| Crystal | System | Method | Remark | Quadrupole coupling C_Q of ¹⁷O [MHz] |
|---|---|---|---|---|
| amorphous InGaZnO4 of low density (5.53 g/cm³) | O atom (bonded to 3 In; 3.32 Å from the defect) at an O vacancy (charge 0; the missing O was bonded to 4 In; nearest metals In at 2.0 Å, In at 2.1 Å, In at 2.5 Å, In at 2.5 Å and Ga at 3.5 Å) | HSE06 on r²SCAN geometries | such values missed their lab check; a learned potential made the glass | 5.46 |